[r²SCAN] In3AlO6 in R-3, rhombohedral: total magnetic moment per atom = 0.0 μB per atom
[r²SCAN] Tc3Fe9Co in P1: total magnetic moment per atom = 0.0 μB per atom